| crystal | symmetry | case | theory | remark | highest optical phonon frequency at Γ [cm^-1] |
|---|---|---|---|---|---|
| triclinic Hf2 Nb1 S12 V5 | P1 | +1.2% biaxial strain in the (001) plane | r2SCAN | without LO-TO splitting | 424 |
| cubic Hf1 O8 Pb6 | Fm-3m | - | SevenNet-0 (machine-learned potential) | without LO-TO splitting | 533 |
| CaBiTe3 | C2/m | - | PET-OMAD-S (machine-learned potential) | doubtful: it relaxed to a cell whose proportions differ from the given one's by over 8%; without LO-TO splitting | 157 |
| tetragonal Al4 C2 S1 Se1 | I-4 | - | PET-OMAD-S (machine-learned potential) | without LO-TO splitting | 755 |
| orthorhombic Cu1 Ti1 | Pmma | - | HSE06 | doubtful; without LO-TO splitting | 238 |
| hexagonal Ge1 K1 P1 | P6_3mc | - | PBEsol | without LO-TO splitting | 359 |
| trigonal Cd5 S6 Zn1 | P3m1 | - | PBEsol | without LO-TO splitting | 323 |
| tetragonal Mg2 Ni3 Sc1 | P4/mmm | - | HSE12 | without LO-TO splitting | 342 |
| triclinic As2 Ga1 In1 O8 | P-1 | - | PBEsol | without LO-TO splitting | 763 |
| CsSnBr3 | I4/mcm | - | PBEsol0 | without LO-TO splitting | 156 |
| Ga5N4Sb | Imm2 | on the lattice of Ga5N4As | PET-MAD-S 1.6 (machine-learned potential) | without LO-TO splitting | 691 |
| rhombohedral Au1 Mg4 Pd2 Rh1 | R-3m | - | PET-MAD-S 1.6 (machine-learned potential) | without LO-TO splitting | 297 |